First-principles data

2H-WS2 (P63/mmc) with Cl on 6.25% of the S sites (2.3×10²¹ cm⁻³), bulk layered crystal, periodic array of neutral dopants, at the undoped r2SCAN+rVV10 lattice, site symmetry 3m, no spin-orbit coupling by LAK on r²SCAN+rVV10 geometries (remark: not checked against measurements; another form is close in energy, and other methods may prefer it; its carriers are neither clearly free nor bound) → Cl contribution to the conduction band minimum 3.9 %, conduction band edge spin splitting (minority minus majority) 0.131 eV